MoGeHf (space group I4mm, No. 107) | LAK | mean density of states in a window of roughly ±0.2 eV centred on EF 0.305 states/eV per atom | average vF 3.167 10⁵ m/s
CuAlTi2O6 (space group R3), +1.2% biaxial strain in the (0001) plane | PBEsol (remark: doubtful) | ε∞ (isotropic average) 9.078 | polarization-averaged long-wavelength refractive index 3.013